Task: estimate the HISS result for tetragonal LiAgGa2S4 (space group I-42m) ((001) plane strained biaxially by -1.2%).
Answer: lowest ω_opt(Γ) (< 0 if imaginary) 65.96 cm⁻¹

Task: estimate the PET-OMat-S (machine-learned potential) result for tetragonal WCo3AlCu (space group I4/mmm).
Answer: formation energy from the elements -0.11 eV atom⁻¹